crystal  system  theory  remark  net Ru growth per cycle (300 °C) [atoms/nm²]
RuF5 + NH3 + H2 thermal ALD of Ru on an Ru(0001) substrate, reactants dosed in the order listed  doses: 10 Pa for 2 s then 100 Pa for 10 s then 100 Pa for 10 s, with 5 s purges  a mean-field microkinetic model on rev-vdW-DF2 (worse than guessing on published processes)  this model missed its lab check; no growth of Ru; that may be false, as this functional puts deposition too far uphill; a gap in growth may be false, as a full layer can jam in the model  0.020